Simulation summary

Compound; Symmetry; Case; Method; Remark; Net magnetic moment [μB/atom]
MnZnTe2; P-4m2; -; DFT-PBE; not the ground state; 1.24
CaCNi3; Pm-3m; -; DFT-PBE; -; 0.07
Na3MnCPO7; P2_1/m; -2% [001] uniaxial strain; DFT-PBEsol; -; 0.38
Rb2MnS2; Ibam; -; rVV10; -; 1.00